Simulation summary

According to SCAN, CaScS2 (space group R-3m) has a density of states within about 0.2 eV of the Fermi level of 0.416 states/eV per atom and a mean Fermi velocity of 5.220 10⁵ m/s.
According to DFT-PBEsol, PbZn3Te4 (space group I-42m) has a formation energy of -0.26 eV/atom.
At the HISS level, B2 VRu (space group Pm-3m) shows a density of states within about 0.2 eV of the Fermi level of 1.127 states/eV per atom and a mean Fermi velocity of 4.333 10⁵ m/s.
At the DFT (r2SCAN) level, Sc3AgZn2 (space group P-3m1) shows a density of 5.424 g/cm³, a mean distance to the nearest neighbour of 2.890 Å, a lattice constant a of 4.759 Å, a lattice constant c of 5.829 Å and a mean distance from the Ag site to its 8 nearest neighbours of 2.923 Å.
According to vdW-DF-cx, Y2Ag (space group P-62m) (under 4 GPa) has a density of states within about 0.2 eV of the Fermi level of 0.781 states/eV per atom.
According to PET-OMat-S (machine-learned potential), HfAuNi4 (space group F-43m) has a lowest optical phonon at the zone centre (negative if imaginary) of 117.8 cm⁻¹.
At the hybrid DFT (HSE06) level, Ba4CoCuSi6 (space group Fmm2) (remark: doubtful) shows a formation energy of -0.43 eV/atom.
According to DFT (r2SCAN), RuFeCoGa (space group F-43m) has a density of states within about 0.4 eV of the Fermi level of 0.580 states/eV per atom, a spin polarisation near the Fermi level of -21.64 % and a largest spin moment on one atom of 3.011 μB.
According to r²SCAN+SOC, Hf4Ga3Al (space group Pmm2) has a volume of 18.6 Å³/atom.
At the hybrid DFT (HSE06) level, Sc6SnGeS4 (space group C2/m) (-2% [010] uniaxial strain) shows a density of states within about 0.4 eV of the Fermi level of 0.405 states/eV per atom.
According to HISS, Co5Al4Sn (space group P4/mmm) has a density of states within about 0.2 eV of the Fermi level of 0.153 states/eV per atom.
According to rev-vdW-DF2, Ge2S2SeTe (space group Pm) (+1.5% biaxial strain parallel to (100), zero out-of-plane strain) has a density of states within about 0.2 eV of the Fermi level of 0.316 states/eV per atom and a mean in-plane stress, positive in tension of 1.973 GPa.